Computed values

## cubic TiAg3Se4 (P-43m)
MACE-MPA-0 (machine-learned potential) results
speed of sound (longitudinal, polycrystalline): 2.349 km s⁻¹
S-wave velocity of the polycrystalline material: 1.286 km s⁻¹
Debye temperature ΘD from the average sound velocity: 135.9 K

## tetragonal Sc4MgAg (P4/mmm)
AM05 results
DOS near EF (about ±0.2 eV): 1.873 states/eV per atom

## cubic NbFe4Pd (F-43m)
PBEsol results
B0: 221 GPa

## Ba2AgAs (R3m)
HSE06 results
computed band-gap energy: 1.1 eV

## LaYSiSe (R3m)
PBEsol results
remark: without LO-TO splitting
highest optical phonon frequency at Γ: 286 cm⁻¹

## cubic Cd6HfO8 (Fm-3m)
MACE-MPA-0 (machine-learned potential) results
lowest zone-center optical phonon frequency (negative if imaginary): 54.44 cm⁻¹

## rhombohedral BaPd (R-3m)
PBEsol results
remark: without LO-TO splitting
highest optical phonon frequency at Γ: 179 cm⁻¹

## rhombohedral In4Al3PAs6 (R3m)
PBEsol results
conduction-band effective mass: 0.04 m0

## orthorhombic Mg2Cd3Se2Te3 (Imm2), external pressure of 4 GPa
r2SCAN results
lattice parameter a: 4.393 angstrom
b: 4.390 angstrom
unit cell dimension c: 30.55 angstrom
density ρ: 5.223 g/cm^3
average nearest-neighbor distance: 2.641 angstrom
smallest first-neighbour distance of magnesium: 2.535 angstrom

## Fe9Ge (C2/m), at 5 GPa
r2SCAN results
volume: 11 Å^3/atom

## trigonal TiV2S4Se2 (P-3m1)
rVV10 results
lattice parameter a: 3.380 angstrom
unit cell dimension c: 17.72 angstrom
density ρ: 4.129 g/cm^3
average nearest-neighbor distance: 2.430 angstrom

## orthorhombic Li2H4O2BrI (Pmm2), under uniaxial strain of +1% in the [001] direction
LDA results
volume: 13 Å^3/atom

## rhombohedral Zr3TiS8 (R-3m)
SevenNet-0 (machine-learned potential) results
maximum phonon frequency at Γ (simulation cell): 322.0 cm⁻¹

## tetragonal CdZnS2 (P-4m2), under uniaxial strain of -0.8% in the [001] direction
PBEsol on HSE06 bands+SOC results
spherically averaged electron mobility μn (300 K): 408.8 cm²/(V s)
electron mobility μe in the loading direction at T = 300 K: 410.1 cm²/(V s)
electron mobility μe at 300 K averaged over directions normal to the stress axis: 408.1 cm²/(V s)
direction-averaged hole drift mobility at 300 K: 41.32 cm²/(V s)
μh along the stress axis at 300 K: 38.73 cm²/(V s)
mean transverse hole mobility μh (⊥ loading axis, T = 300 K): 42.62 cm²/(V s)

## tetragonal Sr2IrCuC (P4/mmm)
PBEsol results
DOS near EF (about ±0.2 eV): 0.366 states/eV per atom
Voigt–Reuss–Hill shear modulus: 35.89 GPa
E_VRH: 92.19 GPa
stiffness matrix element C11: 118.2 GPa
stiffness matrix element C12: 19.19 GPa
stiffness matrix element C13: 17.20 GPa

## tetragonal TiPt8 (I4/mmm)
WC results
computed band-gap energy: 0.0 eV